La5 N6 Y1 (C2/m, monoclinic); DFT-r2SCAN (remark: has imaginary modes); most imaginary phonon frequency: -205 cm-1; highest phonon frequency: 503 cm-1
Sn4 Zr5 (P6<sub>3</sub>/mcm, hexagonal); DFT-r2SCAN; highest mode slope: 3.5 cm-1/GPa; highest mode Gruneisen parameter: 1.53; least Gruneisen parameter of modes from 50 cm-1: 0.7; bulk modulus: 111 GPa